DFT results

InP (indium phosphide), manganese substitutional on indium, charge -1, spin 5/2, about Td symmetry, nucleus: Mn with 4 P at 2.48 Å, part of the defect and with the most spin | hybrid DFT (HSE06) (remark: transition-metal guests' couplings missed their lab check; the orbital term is left out, and may be large) | ⁵⁵Mn isotropic hyperfine coupling constant: -78.5 MHz | dipolar part T of the ⁵⁵Mn hyperfine interaction (A∥ = a_iso + 2T): 0.00 MHz